Computed values

Crystal; System; Theory; Remark; F 1s core ionization energy (relative to the vacuum level of the surface with no adsorbate, calibrated using one experimental peak) [eV]
clean monoclinic HfO2(001) surface; "F atom (in F4Mo; bonded to Mo; F-Mo 1.86 Å) of reacted MoF6 (split into F4Mo (on Hf and O) and 2 × F (on Hf)), adsorbed at an areal density of 0.95/nm²"; HSE06 ΔSCF on r2SCAN+rVV10 geometries; "its lab check passed, but had no case like this; the surface is metastable, as it has a lower form; other products may be lower"; 690.77